DFT results

Within RPBE on r²SCAN geometries, Hf solute in TiB<sub>2</sub> (titanium diboride) (P6/mmm) (rich limits set by the pure elements or spontaneous vacancies, ignoring other compounds) (remark: the same calculation in r2SCAN missed its lab check; may not be converged with the cell's size; this route is in doubt) is found to have a Q (V_Ti mechanism, equilibrium, Ti-rich, from the most stable site) of 11.22 eV and an equilibrium activation energy for diffusion by the Ti vacancy mechanism, relative to its most stable site (B-rich limit) of 8.11 eV. Within RPBE on r²SCAN geometries, K solute in Ti<sub>2</sub>N (dititanium nitride) (P4<sub>2</sub>/mnm) (rich limits set by the pure elements or spontaneous vacancies, ignoring other compounds) (remark: the same calculation in r2SCAN missed its lab check; this route is in doubt) is found to have a Q (V_Ti mechanism, equilibrium, Ti-rich, from the most stable site) of 5.01 eV and an equilibrium activation energy for diffusion by the Ti vacancy mechanism, relative to its most stable site (N-rich limit) of 3.23 eV.